First-principles data

Formula & Symmetry & Functional & Remark & Energy of mixing from Mg2SnGeO6 and Mg2SiGeO6 in the Cm structure [meV/atom] \\
\hline
SnMg$_{4}$SiGe$_{2}$O$_{12}$ & P1 & PBEsol+D3(BJ) & doubtful: it includes the strain energy of another functional's geometry & -18.23 \\